Calculations on PdS (space group P6_3/mmc) with HSE06 (remark: doubtful) yield an average Fermi velocity of 4.833 10⁵ m/s.
With PBEsol, we obtain for Eu (space group P6_3/mmc) an average Fermi velocity of 2.407 10⁵ m/s, a spin polarization near EF of 39.20 %, a modulus of rigidity (Hill average) of 12.18 GPa, a Young's modulus E in the Hill approximation of 29.14 GPa, a C11 of 31.95 GPa and a C12 of 10.72 GPa. Measurements on Eu (bcc, Im-3m) find a shear modulus of 7.9 GPa (300 K) and a Young's modulus of 18.2 GPa.
With r²SCAN-L, we obtain for Cu3Mg (space group Pm-3m) (remark: doubtful) an average Fermi velocity of 10.40 10⁵ m/s.
With LDA, we obtain for InBi (space group P-6m2) (-2% uniaxial strain along [0001]) an average Fermi velocity of 9.502 10⁵ m/s.
Calculations on BaPbAsCl (space group Pmm2) (cell parameters taken from BaPbPCl) with rVV10 (remark: doubtful) yield an average Fermi velocity of 4.000 10⁵ m/s.
Calculations on MgSn (space group Pm-3m) with PBEsol+U (remark: doubtful) yield an average Fermi velocity of 13.09 10⁵ m/s.
Calculations on ZrAuCuIn (space group F-43m) with r²SCAN (remark: doubtful) yield an average Fermi velocity of 6.523 10⁵ m/s.
Calculations on AuInSTe (space group R3m) with TASK (remark: doubtful) yield an average Fermi velocity of 4.431 10⁵ m/s.